Simulation summary

Crystal, Symmetry, System, Theory, Remark, Result
Ru5Nb2Ti3, P2/m, "(110) surface plane, 5.6 Å thick", r2SCAN meta-GGA, -, mean distance to the nearest neighbour 2.491 Å; distance between the film's outermost nuclei 4.638 Å; shortest distance between two atoms 2.452 Å
SnGe13C2, Cm, -, HISS, -, density of states within about 0.4 eV of the Fermi level 0.049 states/eV per atom
Zr5Ge3N, P63/mcm, -, DFT-LDA, -, density of states within about 0.4 eV of the Fermi level 0.477 states/eV per atom
GaZnRu2Sc4, R-3m, -, HSE06 hybrid DFT, doubtful: it includes the strain energy of another functional's geometry, formation energy -0.65 eV per atom
Li3CeAs2, P-3m1, -, DFT (PBEsol), -, calculated band gap 0.00 eV
NbZr3C2N2, R-3m, "neutral zirconium vacancy defect (next to 3 C and 3 N), 32-atom supercell, referenced to the pure elements", DFT (PBEsol), -, formation energy 5.26 eV
Ti4N, Pm-3m, -, DFT (PBEsol), -, bulk modulus 171 GPa
Al5Ni2CoRu2, P4/mmm, "(110) surface plane, 8.3 Å thick", DFT (PBEsol), -, work function 4.89 eV
Hf2AlGe4, P-4m2, "Mo substituting for Hf, 1 in 8", SevenNet-l3i5 (machine-learned potential), -, substitution energy 1.07 eV
BiSnAu3In4, P3m1, "germanium-for-indium substitution (site 4 of 4), sublattice concentration 1/16", r2SCAN-L, doubtful: it includes the strain energy of another functional's geometry, substitution energy 0.70 eV
alpha-PbO2-type magnesium fluoride, -, "(010) surface plane, 11.1 Å thick", r2SCAN meta-GGA, -, surface energy 0.91 J/m²
Sn2NiFeV2, I-42d, "neutral nickel vacancy defect, 24-atom supercell, referenced to the pure elements", PET-OMat-S (machine-learned potential), -, formation energy 1.77 eV
ReSc6O12, R-3, "neutral helium interstitial, supercell of 38 atoms", DFT (PBEsol), -, net spin moment of the cell 2 μB; largest spin moment on one atom 0.509 μB
In3Zr, -, "thin (100)-oriented layer, around 11 Å in thickness", DFT (PBEsol), -, lattice constant a 4.222 Å; lattice constant b 9.774 Å; mean distance to the nearest neighbour 3.005 Å; height between the outermost atoms 8.712 Å
MoWCo4Ni2, Cmmm, -, r2SCAN+rVV10, -, density of states within about 0.4 eV of the Fermi level 1.078 states/eV per atom; energy of mixing from WCo2Ni and MoCo2Ni in the I4/mmm structure -0.010 meV/atom
K2RbCsCl4, P2/m, "neutral rubidium antisite on the cesium site, 32-atom supercell, referenced to the pure elements", r2SCAN+D3(BJ)-ATM, -, formation energy -0.02 eV
AgMg2Sr, Cmcm, -, PET-OMAD-S (machine-learned potential), -, volume 26.1 Å³ per atom
SnZrO3, R-3, "sheet, 2 layers", r2SCAN+rVV10, -, mean distance to the nearest neighbour 2.106 Å; height between the outermost atoms 11.17 Å; mean spacing of the layers 6.787 Å
In3S4, P-1, "phosphorus-for-sulfur substitution (5-fold site), sublattice concentration 1/20", r2SCAN+SOC, doubtful: it includes the strain energy of another functional's geometry, substitution energy 0.71 eV
PbSn2TeO4Br2, Amm2, -, rVV10, doubtful: it includes the strain energy of another functional's geometry, formation energy -1.30 eV per atom
CrV, Fd-3m, "(111) surface plane, 13.3 Å thick", r2SCAN+rVV10, -, density of states within about 0.2 eV of the Fermi level 0.864 states/eV per atom
ordered Sb2Se1.5Te1.5, Immm, "(010) surface plane, 9.1 Å thick", DFT-LDA, -, density of states within about 0.2 eV of the Fermi level 0.484 states/eV per atom
In4GeS3, Pmmn, -, HSE06 hybrid DFT, -, density of states within about 0.4 eV of the Fermi level 0.214 states/eV per atom
Co8B3C, C2/m, -, r2SCAN meta-GGA, -, density of states within about 0.4 eV of the Fermi level 0.949 states/eV per atom
VIrCoGa, F-43m, -, r2SCAN+rVV10, -, density of states within about 0.4 eV of the Fermi level 0.386 states/eV per atom; spin polarisation near the Fermi level 77.20 %; largest spin moment on one atom 1.626 μB
FeTi3, Cmcm, "neutral interstitial iron, Fe-rich environment, 24 atoms per supercell", r2SCAN+rVV10, doubtful: it includes the strain energy of another functional's geometry, formation energy 1.48 eV
ZrNiCuZn, F-43m, -, vdW-DF-cx, -, density of states within about 0.4 eV of the Fermi level 0.697 states/eV per atom
Co2NbB2, Cmc21, "(010) surface plane, 4.7 Å thick", r2SCAN meta-GGA, -, surface energy 3.28 J/m²
DyFe4Cu3O12, Im-3, "Re substituting for Fe, 1 in 8", HSE06 hybrid DFT, "doubtful: the cells may be in different spin or electronic states, so their differences needn't come from the stated change", substitution energy -6.79 eV
nickel(II) telluride, R3m, "two-dimensional structure, number of layers: 1", r2SCAN+D3(BJ), doubtful, work function 4.75 eV
AgCuSb2, Pm, -, PET-OMat-S (machine-learned potential), -, volume 21.1 Å³ per atom
Ca2Zn2SiGe, P-6m2, "(11-20) surface, 8.4 Å film", r2SCAN+D3(BJ), -, ionization energy 3.67 eV